First-principles data

Task: estimate the r²SCAN result for IrB2 (P63/mmc).
Answer: density 12.46 g/cm³, energy above competing phases 115 meV/atom, cohesive energy 6.54 eV/atom and states at Fermi level 0.36 per eV per atom

Q: What does r2SCAN+rVV10 give for MgO4Sc2 (Fd-3m)?
A: The density is 3.57 g/cm³, the energy above competing phases is 53 meV/atom and the cohesive energy is 6.69 eV/atom.

Q: What does r2SCAN+rVV10 give for CsLi6NaO20Si8 (C2/m)?
A: The density is 2.64 g/cm³, the energy above competing phases is 31 meV/atom and the cohesive energy is 5.79 eV/atom.

Q: What does r²SCAN give for As7BNi8TiZr7 (Cm)?
A: The density is 7.92 g/cm³, the energy above competing phases is 56 meV/atom, the cohesive energy is 5.40 eV/atom and the states at Fermi level is 0.48 per eV per atom.

Q: What does r²SCAN give for KSn2Ge3 (C2/m)?
A: The density is 5.08 g/cm³, the energy above competing phases is 81 meV/atom, the cohesive energy is 3.22 eV/atom and the states at Fermi level is 0.21 per eV per atom.

Task: estimate the r²SCAN result for GaGeIr2MgPt (Pnma).
Answer: density 13.40 g/cm³, cohesive energy 5.16 eV/atom and states at Fermi level 0.266 per eV per atom

Q: What does r2SCAN+rVV10 give for BiLiNa2O4 (P-1)?
A: The density is 5.58 g/cm³ and the cohesive energy is 3.83 eV/atom.

Task: estimate the r²SCAN result for Hf2N5ScSrY (R3m).
Answer: density 8.18 g/cm³, energy above competing phases 49 meV/atom, cohesive energy 6.50 eV/atom and states at Fermi level 0.14 per eV per atom

Q: What does optB86b-vdW give for CsLiO (P4/nmm)?
A: The density is 4.86 g/cm³ and the energy above competing phases is 17 meV/atom.

Task: estimate the r2SCAN+rVV10 result for FPSrZn (P4/nmm).
Answer: density 4.71 g/cm³, energy above competing phases -14 meV/atom and cohesive energy 4.15 eV/atom

Q: What does r2SCAN+rVV10 give for Ba10Ge2O11 (R-3m)?
A: The density is 5.88 g/cm³, the energy above competing phases is 55 meV/atom and the cohesive energy is 5.28 eV/atom.

Task: estimate the r²SCAN result for Al2Ni6Zr3 (Im-3m).
Answer: density 7.25 g/cm³, energy above competing phases 13 meV/atom, cohesive energy 5.30 eV/atom and states at Fermi level 0.76 per eV per atom